Computed values

When a hydroxyl's H at interstitial H (charge +1) in amorphous In-Ga-Zn oxide (In:Ga:Zn = 4:1:1) is calculated with LAK on r2SCAN geometries (remark: such values missed their lab check, which had only other elements; a learned potential made the glass; some sites aren't minima in HSE06; some sites include a lasting rearrangement of the glass), the mean magnitude of the ²H quadrupolar coupling constant C_Q over 16 sites is 0.220 MHz, the unsigned quadrupolar coupling C_Q of the ²H nucleus, lowest value among 16 sites is 0.133 MHz, the largest ²H NMR quadrupolar coupling magnitude C_Q in a set of 16 sites is 0.283 MHz, the 1σ scatter of absolute ²H C_Q values over 16 sites is 0.045 MHz, the size of the quadrupole coupling C_Q of ²H (mean over the 3 sites where its O is bonded to 2 In) is 0.216 MHz and the absolute ²H quadrupole coupling constant C_Q, averaged over the 5 sites where the attached O is coordinated by 2 In and 1 Zn is 0.211 MHz. When a Zn atom (bonded to 4 O at 1.93 to 2.11 Å) in a-InGaZnO (In:Ga:Zn = 1:1:2) (defect-free, quenched sample 1) is calculated with r²SCAN (remark: such values missed their lab check; a learned potential made the glass), the C_Q(⁶⁷Zn) is 31.5 MHz and the η (EFG) is 0.89. We ran PBE0-D3(BJ)//ωB97X-D3(BJ) on an intermediate in the mechanism of Rh(SiH$_{3}$)(CO)$_{2}$ + HCl formation from RhCl(CO)$_{2}$ + SiH$_{4}$ by vapor-phase silylation (singlet, whose only reacting bonds are the old Rh-Cl and the new Rh-Si, off the path) (remark: not checked against measurements) and found that its H − H(separated reactants) at 298 K is -79.0 kJ mol⁻¹. We ran DD-PBE0 on r2SCAN+rVV10 geometries on TiO$_{2}$ (anatase) ((001) film clamped to the lattice of CaRuO3, space group I41/amd) (remark: not checked against measurements) and found that its computed band gap E$_{g}$ is 3.4 eV.